DFT results

Calculations on InAl2BN4 (P-42m) (+3.6% uniaxial strain along [001]) with DD-PBE0 yield a calculated band gap of 3.46 eV.